Computed values

As measured, NbN (δ, cubic, Fm-3m) has a band gap of 0 eV (a metal, no gap). WC predicts that niobium mononitride (I4₁md) has a computed band gap of 0.25 eV.